formula & symmetry & functional & remark & result \\
\hline
monoclinic Ge₂Se₃S & Cm & r2SCAN+rVV10 & elastically unstable & elastic constant C44 0.0 GPa; elastic constant C55 2.7 GPa; elastic constant C66 2.6 GPa; elastic constant C15 -2.5 GPa; elastic constant C25 2.3 GPa; elastic constant C35 2.5 GPa \\
trigonal CaCuMgF₆ & P-31c & r²SCAN & elastically unstable & elastic constant C11 107 GPa; elastic constant C12 92.0 GPa; elastic constant C13 62.7 GPa; elastic constant C33 92.9 GPa; elastic constant C44 34.6 GPa; elastic constant C15 28.9 GPa \\